Simulation summary

Rb$_4$CdAs$_2$ [#166]
functional: GGA-PBEsol
formation energy: -0.38 eV per atom

Ag$_2$CdSiS$_3$Te [#6]
functional: r2SCAN meta-GGA
formation energy: -0.46 eV per atom

GaAl5As4Sb2 [P3m1]
functional: AM05
remark: doubtful: it includes the strain energy of another functional's geometry
formation energy: -0.24 eV per atom

LuSb₂O₄Cl [P4/mmm]
functional: GGA-PBEsol
formation energy: -2.12 eV per atom

TaW4V4 [I4/mmm]
functional: r2SCAN meta-GGA
formation energy: -0.05 eV per atom

TiNi$_5$Cu$_{10}$ [#65]
functional: GGA-PBEsol
formation energy: -0.01 eV per atom

InAlS2 [Pnma]
functional: PET-OMAD-S (machine-learned potential)
remark: doubtful: it includes the strain energy of another functional's geometry
formation energy: -0.73 eV per atom

Cs₂TiI₃Cl₃ [Fmm2]
functional: DFT-LDA
remark: doubtful: it includes the strain energy of another functional's geometry
formation energy: -1.72 eV per atom

HfZr$_2$Zn$_3$ [#139]
functional: optPBE-vdW
remark: doubtful: it includes the strain energy of another functional's geometry
formation energy: -0.25 eV per atom

ScPb$_2$PO$_6$ [#123]
functional: GGA-PBEsol
formation energy: -1.90 eV per atom

MgCd3S2Se2 [R3m]
functional: SCAN+rVV10
formation energy: -0.93 eV per atom

Mg$_2$ZrSiO$_6$ [#146]
functional: AM05
formation energy: -2.87 eV per atom

Cu$_6$ZnO$_8$ [#225]
functional: r2SCAN meta-GGA
remark: doubtful
formation energy: -0.81 eV per atom

NiMo [#221]
functional: PET-OMat-S (machine-learned potential)
formation energy: 0.29 eV per atom

AgSeO2F [P21/m]
functional: r2SCAN meta-GGA
formation energy: -0.91 eV per atom

Hf$_3$Pt$_2$NiGe$_3$ [#156]
functional: r2SCAN-L
formation energy: -0.86 eV per atom

SrAg$_2$Sn$_2$ [#129]
functional: GGA-PBEsol
formation energy: -0.39 eV per atom

Sc4ZrLi5 [P4/mmm]
functional: r2SCAN+D3(BJ)
formation energy: 0.26 eV per atom

RuPt$_6$Ag$_3$ [#156]
functional: HSE06 hybrid DFT
remark: doubtful: it includes the strain energy of another functional's geometry
formation energy: 0.03 eV per atom

Co3Ga [I4/mmm]
functional: GGA-PBEsol
formation energy: -0.10 eV per atom

MnPd$_2$Ga [#139]
functional: MACE-MPA-0 (machine-learned potential)
formation energy: -0.50 eV per atom
experiment: MnPd2Ga (L21, Fm-3m): formation enthalpy = -218 kJ/mol, or -0.565 eV/atom

Y$_3$FeIn$_5$ [#189]
functional: r2SCAN meta-GGA
remark: not the ground state; doubtful: the run may have ended in a false, metastable or unconverged electronic or spin state
formation energy: -0.46 eV per atom

Ag2Al [Cmcm]
functional: r2SCAN+SOC
formation energy: -0.05 eV per atom

LaYSi$_2$O$_7$ [#15], C2 order with 33% unlike pairs
functional: GGA-PBEsol
formation energy: -3.29 eV per atom